First-principles data

RPBE ΔSCF on r2SCAN+rVV10 geometries gives a C atom (in CO; bonded to O, and to O and Ir of the surface) of reacted dicobalt hexacarbonyl tert-butylacetylene (split into C10H10Co2O4 (on Ir), CO (on Ir and O) and CO2 (with O from the slab, with no bond to the surface)) on Ir(111), with a quarter layer of O in fcc hollows (2×2) (coverage 0.98 per nm²) (remark: its lab check passed, but had no case like this; other products may be lower) a core-level C 1s binding energy (from the Fermi level, calibrated to one measured line) of 286.11 eV.
HISS predicts that near-interface oxygen vacancy in a-Al2O3/a-InGa3Zn2O8 (1.2 Å into the amorphous Al2O3 from interface 1, total charge +2, reaction: H in the O vacancy + H on a nearby anion → the vacancy + H2) (remark: one path at one site in one model; may include a change elsewhere in the stack; not checked against measurements) has a forward barrier of 1.83 eV, a reverse barrier of 0.68 eV and a reaction energy (final less initial state) of 1.16 eV.
rev-vdW-DF2 gives TiH(CH3)Cl2* ⟶ Ti(CH3)Cl2* + H* at the Al-terminated (110) facet of γ-phase TiAl a Ti-H distance in the transition state (breaking bond) of 2.47 Å, a magnitude of the transition state's imaginary frequency (rigid slab) of 460 cm-1, a net Bader charge on the adsorbate in the transition state of -1.71 e and a zero-point correction to the forward barrier of -0.08 eV.
PBE0-D3(BJ) gives the gas-phase reaction SnMe3(NHEt) → SnMe3 + NHEt (remark: not checked against measurements) a bond dissociation enthalpy at 298 K of 277.8 kJ/mol and a reaction entropy at 298 K and 1 bar of 169 J/(mol K).
r2SCAN+rVV10 gives the etch step F2(g) → F (on a further Si) + F (on the site's neighbour Si), with the surface's As-Si and Si-Si parted (the first reaction of F2 near the Si-Si back bond of (*Si)2(*SiF)SiF; doped with As; As in place of a subsurface Si, two bonds from the site) on fluorine-passivated Si(100)-2×1 surface with one fluorine atom on each dimer atom (1.18 nm² slab model) (remark: for very heavy doping, and the dopant's effect is uncertain by about 0.1 eV; its k-points omit Γ, so the gap may be too wide) a calculated gap of the thin slab with its surface states (with the products adsorbed) of 1.08 eV.
r2SCAN-D4//ωB97X-D3(BJ) gives gaseous Ni(NH2)2 (name: diamidonickel) (remark: the singlet is spin-contaminated, so the true gap may differ much) an electronic energy of the singlet relative to the triplet of 0.15 eV.
r²SCAN gives a Zn atom (bonded to 5 O; to 4 O without the defect; 2.43 Å from the defect) at interstitial H (charge +1; as a hydroxyl; nearest metals Zn at 2.3 Å, Zn at 2.4 Å, Zn at 2.4 Å, Zn at 2.6 Å and Zn at 2.7 Å) in amorphous In-Ga-Zn oxide (In:Ga:Zn = 1:1:4) (remark: such values missed their lab check; a learned potential made the glass; includes a lasting rearrangement of the glass) a quadrupole coupling C_Q of ⁶⁷Zn of -12.4 MHz and a field-gradient asymmetry η of 0.85.
r²SCAN gives interstitial H at the core of the basal 90° Shockley partial dislocation with C core atoms in SiC (P6_3mc) (4H polytype, Burgers vector 1/3⟨1-100⟩, line along ⟨11-20⟩, glide plane (0001), core structure: glide set, with the single-period reconstruction, one defect per 12.3 Å of line) (remark: this method missed its lab check in Si; the clean core has a lower form, which was corrected for) a binding energy to the dislocation (positive if they attract, Fermi level at mid-gap, charge 0 at the core and +1 in the bulk) of 2.27 eV, a binding energy to the dislocation (positive if they attract, charge 0) of 2.85 eV and a binding energy to the dislocation (positive if they attract, charge -1) of 2.01 eV.
r2SCAN+rVV10//rev-vdW-DF2 predicts that CHCNC on the Al/Ir-terminated (110) surface of IrAl (remark: the same calculation in rev-vdW-DF2 missed its lab check) has a formation energy (against CH4(g), NH3(g) and H2(g)) of 5.85 eV.
HSE predicts that Ca2MgPt2 (Immm) (r2SCAN-optimized geometry with lattice parameters a < b < c) has a ballistic conductance per area (across the (001) plane) of 0.399 ×10¹⁵ S/m², a ballistic conductance per area (across the (100) plane) of 0.518 ×10¹⁵ S/m², a ballistic conductance per area (across the (010) plane) of 0.540 ×10¹⁵ S/m², a ballistic conductance per area (across the (110) plane) of 0.537 ×10¹⁵ S/m², a ballistic conductance per area (across the (101) plane) of 0.524 ×10¹⁵ S/m² and a ballistic conductance per area (across the (011) plane) of 0.517 ×10¹⁵ S/m².
HSE predicts that the point defect Cu(i) in sinoite (Si2ON2) (remark: a lower state may be missing; the carriers may be the host's own; a further charge may be stable; this method missed its lab check) has a highest stable charge of 1 e and a lowest stable charge of -1 e.
RPBE-D3//r2SCAN+rVV10 gives atomic Cl adsorbed on Ge(100)-(2×1), with one H on each dimer atom (adsorbate surface density 0.78 × 10¹⁸ m⁻²) (remark: not checked against measurements; a self-trapped state could be lower; the gap nearly closes, so it's sensitive to the cell and method) an adsorption energy (negative if bound) of -1.84 eV and an adsorption energy (against half a free Cl2 molecule) of -0.54 eV.
ωB97M-V//ωB97X-D3(BJ) predicts that loss of Cl⁺ from gas-phase SiCl(OH)3⁺ leaving neutral Si(OH)3 (remark: not checked against measurements) has a dissociation energy at 0 K of 7.17 eV.
r²SCAN predicts that oxygen-vacancy–sulfur complex near the amorphous SiO2/amorphous InGaZnO4 interface (model no. 2) (at a depth of 1.7 Å in amorphous SiO2 from interface 1) (remark: one site in one model; includes a wider rearrangement of the stack; not checked against measurements) has a passivation reaction energy (negative if exothermic) exchanging atoms with orthorhombic S8 (Fermi level at mid-gap of amorphous InGaZnO4) of -1.27 eV and a passivation reaction energy (negative if exothermic) from H2S, releasing H2 (Fermi level at mid-gap of amorphous InGaZnO4) of -0.98 eV.
rev-vdW-DF2 predicts that an adlayer of Cp on Si-terminated hexagonal MoSi2(10-11) (lateral cell area: 1.78 nm²) (remark: the surface itself rearranges) has a work function (2.2 per nm²) of 3.84 eV, a mean Bader charge per adsorbate (2.2 per nm²) of -1.12 e, a work function (2.8 per nm²) of 4.06 eV, a mean Bader charge per adsorbate (2.8 per nm²) of -0.99 e, a work function (3.4 per nm²) of 4.03 eV and a mean Bader charge per adsorbate (3.4 per nm²) of -0.94 e.
ωB97M-V//ωB97X-D3(BJ) gives the Br⁻ + NCl⁺ ion-pair channel of gas-phase NClBr under electron impact (remark: not checked against measurements) a thermochemical threshold energy at 0 K of 8.94 eV.